Calculated properties

Task: estimate the hybrid DFT (HSE06) result for VPO5 (C2/m) ([010]–[100] shear strain: +1.5%).
Answer: calculated band gap 3.28 eV

Task: estimate the HSE06@PBE result for Sn3Ge3Si6N16 (P1) (-2.25% equibiaxial strain in (010), other strain components zero).
Answer: calculated band gap 4.37 eV

Task: estimate the HSE06@PBE result for HAlO2 (Cmc21) (+1.6% biaxial strain in the (010) plane, other dimensions held).
Answer: calculated band gap 7.04 eV

Task: estimate the PBE0@PBE result for Rb2AgPO4 (P2_1/m) (under 6 GPa pressure).
Answer: calculated band gap 5.12 eV

Task: estimate the HSE03 result for a 2D sheet of ZnSc2S4 (in the ZnIn2S4 lattice).
Answer: calculated band gap 0.00 eV

Task: estimate the PBE0@PBE result for SiGe3C4 (P-43m).
Answer: calculated band gap 3.13 eV

Measurements on NaInO2 (R-3m) at ambient pressure find a band gap of 3.9 eV (powder).
Q: What does HSE06@PBE give for NaInO2 (R-3m) (under 5 GPa pressure)?
A: The calculated band gap is 3.54 eV.

Q: What does GW (G0W0 from PBE) give for GaAl3PAs3 (Pm)?
A: The calculated band gap is 1.89 eV.

Q: What does DFT (PBE) give for PbZrO3 (Cmcm) (uniaxial strain ε = +1.6% along [100])?
A: The calculated band gap is 2.18 eV.

Q: What does HSE06@PBE give for Zn2SSe (I-42m)?
A: The calculated band gap is 2.78 eV.

Task: estimate the DFT (PBEsol) result for Cu2MgHfSe4 (P-3m1).
Answer: calculated band gap 0.00 eV

In experiments on SnO2 (phase not stated), the band gap is 3.5 eV (approximate value, undoped n-type).
Task: estimate the HSE06@PBE result for SnO2 (P6_222).
Answer: calculated band gap 3.66 eV

Q: What does rev-vdW-DF2 give for PbSi4CGe4 (R3m)?
A: The calculated band gap is 0.00 eV.

Task: estimate the DFT (PBE) result for Al2BN3 (P3m1) (under 2 GPa pressure).
Answer: calculated band gap 4.47 eV

Task: estimate the DFT (PBEsol) result for PtPdSi2 (Pmn2_1) (uniaxial strain ε = -1.2% along [100]).
Answer: calculated band gap 0.00 eV

Task: estimate the HSE06@PBE result for KSrHfBiO6 (P4_2/mmc).
Answer: calculated band gap 2.19 eV

Q: What does TPSS give for Li2BiNbO6 (R-3) (in the Li2TaNbO6 lattice)?
A: The calculated band gap is 1.94 eV.

Task: estimate the PBE0@PBE result for ZnWO4 (F-43m).
Answer: calculated band gap 7.46 eV

Q: What does HSE06@PBE give for vacancy-ordered double perovskite Rb2SnBr6 (Fm-3m) (+0.5% (110) biaxial strain)?
A: The calculated band gap is 2.32 eV.

Task: estimate the GW (G0W0 from PBE) result for MgZnSe2 (P3m1).
Answer: calculated band gap 2.88 eV

Task: estimate the PBE+D3 result for In2GaAl2Sb5 (R3m).
Answer: calculated band gap 0.00 eV

Q: What does HSE06@PBE give for MgCd3Te4 (P3m1) (uniaxial strain ε = +1% along [11-20])?
A: The calculated band gap is 1.59 eV.

As measured, unstrained Nb6C5 (phase not stated) has a band gap of 0 eV (a metal, no gap).
Task: estimate the optB88-vdW result for monoclinic Nb6C5 (+1.5% (010) biaxial strain).
Answer: calculated band gap 0.00 eV

Experiment gives unstrained LaAl2 (Fd-3m) a band gap of 0 eV (a metal, no gap).
Task: estimate the rSCAN result for LaAl2 (Fd-3m) (in the CaAl2 lattice).
Answer: calculated band gap 0.00 eV